Calculated properties

Within PBEsol on HSE06 geometries, the Mg(Si)-F(i) complex in quartz (silicon(IV) oxide) [#154] (spin-1/2 center with charge -2 and roughly C1 symmetry) is found to have a net spin on all the F atoms of 0.14 electrons, a net spin on all the Mg atoms of 0.00 electrons, a net spin on all the O atoms of 0.87 electrons and a net spin on all the Si atoms of -0.01 electrons.
F on O's site next to interstitial F in InGaZnO4 [P2/m] (Ga and Zn ordered in rows, charge +2, spin 1, on the O site with 2 Ga and 2 Zn at a mean 1.99 Å, about C1 symmetry) was studied in PBEsol on HSE06 geometries (remark: the defect's images may have set the spin's place), where its net spin on all the F atoms equals 0.02 electrons, its net spin on all the Ga atoms equals -0.01 electrons, its net spin on all the In atoms equals 0.00 electrons, its net spin on all the O atoms equals 1.86 electrons and its net spin on all the Zn atoms equals 0.13 electrons.